Compound & Space group & Method & Remark & Electrons' distance to the next band at their edge [eV] & Electrons' least distance to the next band, among the states near their edge [eV] \\
\hline
rock salt silver(I) bromide & Fm3̄m & r2SCAN+rVV10 & or more & 5.00 & 5.00 \\